Calculated properties

* monoclinic HfO2, Sn on the Hf site next to an O interstitial, charge -1, spin 1/2, about C1 symmetry, nucleus: Hf with 8 O at 2.05 to 2.33 Å, 2.18 Å from the atom with the most spin: PBEsol on HSE06 geometries (remark: this charge is never the stable one; the isotropic part lacks core polarization) isotropic ¹⁷⁷Hf hyperfine coupling a -16.1 MHz, axial ¹⁷⁷Hf hyperfine coupling b (A∥ = a + 2b) -0.51 MHz
* SiO2(101) (α-cristobalite, 4.9 single silanols/nm²), reaction O-B(OiPr)2* + H2O → O-B(OH)(OiPr)* + iPrOH (co-reactant's ligand exchange; following O-H* + B(OiPr)3 → O-B(OiPr)2* + iPrOH; the grafted B is bonded to one O of the surface), 1.63 nm² cell: transition-state theory on HSE06-D3(BJ)//r2SCAN+rVV10 with a CCSD(T) cluster correction (remark: r2SCAN+rVV10 missed its lab check on barriers; the products lie above the transition state) log10 of the rate of crossing the barrier in s⁻¹ (from the gas at 1 Torr, per free site, 100 °C) -2.6, log10 of the rate of crossing the barrier in s⁻¹ (from the gas at 1 Torr, per free site, 200 °C) -2.0, log10 of the rate of crossing the barrier in s⁻¹ (from the gas at 1 Torr, per free site, 300 °C) -1.6, log10 of the rate of crossing the barrier in s⁻¹ (from the gas at 1 Torr, per free site, 400 °C) -1.3, log10 of the rate constant of crossing the barrier in s⁻¹ (from the adsorbed state, 100 °C) 1.5, log10 of the rate constant of crossing the barrier in s⁻¹ (from the adsorbed state, 200 °C) 3.6